Computed values

rutile SnO2 in P42/mnm, Pd on Sn's site, charge +1, spin 1/2, about C2v symmetry, nucleus: Sn with 6 O at 2.06 to 2.09 Å, 4.87 Å from the atom with the most spin, mean of 4 alike by DD-PBE0 on HSE06 geometries (remark: the isotropic part lacks core polarization) -> ¹¹⁹Sn isotropic hyperfine parameter 11.5 MHz, anisotropic ¹¹⁹Sn hyperfine coupling constant b (A∥ = a + 2b) -0.45 MHz